Calculated properties

PET-MAD-S 1.6 (machine-learned potential) run on In7As2Sb5 (space group R3m), +0.75% uniaxial strain along [11-20] finished: volume per atom = 33.1 Å^3/atom
rVV10 run on V2CP2 (space group C2/m) finished: volume per atom = 11.9 Å^3/atom